Simulation summary

Formula  Symmetry  System  Functional  Remark  Result
monoclinic As3BiGa4  C2  As-site Te (site 1 of 2), 1/18 substitution  DFT (r2SCAN)  doubtful  substitution energy 0.52 eV
trigonal HfS6Zr2  P-3m1  (11-20) slab, 9.4 Å slab  hybrid DFT (HSE06)  -  calculated smallest direct gap 1.290 eV
rhombohedral ordered CrTa0.5Nb0.5C2  R-3m  (11-20) slab, 7.7 Å slab  DFT (PBEsol)  -  work function 4.43 eV
MgCu2O4  Imma  -  PBEsol+DMFT  -  largest lasting moment of a d shell in the paramagnet 0.520 μB; largest instantaneous moment of a d shell 1.004 μB
trigonal Al2O7Rb2Sb2  P-3m1  O-site Cl (5-fold site), 1/14 substitution  DFT (PBEsol)  -  net spin moment of the cell 1 μB
tetragonal AsO4Pd  I41md  As-site Pb, 1/6 substitution  OFR2  doubtful: it includes the strain energy of another functional's geometry  substitution energy 0.76 eV
tetragonal Ba4LaO5  I4  -  DFT (r2SCAN)  -  lattice constant a 8.617 Å; lattice constant c 5.456 Å; density 6.298 g/cm³; mean distance to the nearest neighbour 2.574 Å; mean distance from La to its 5 nearest neighbours 2.476 Å
orthorhombic AgCuSn8  C222  -  DFT (r2SCAN)  -  volume 24.9 Å³ per atom